| Formula | System | Functional | Remark | Core-level F 1s binding-energy shift (relative to F bonded to Si in gaseous SiMe3F) [eV] | Initial-state part of the F 1s shift (relative to F bonded to Si in gaseous SiMe3F) [eV] | Final-state (screening) part of the F 1s shift (relative to F bonded to Si in gaseous SiMe3F) [eV] |
|---|---|---|---|---|---|---|
| OH-terminated m-HfO2(-111) (terminal OH: 2.3 nm⁻², bridging OH: 2.3 nm⁻²) | F atom (bonded to Si, and to Hf of the surface) of intact adsorbed SiMe3F, coverage 0.76 per nm² | r2SCAN ΔSCF on r2SCAN+rVV10 geometries | not checked against measurements; at best metastable, as a reacted form is lower | 0.37 | 1.94 | -1.57 |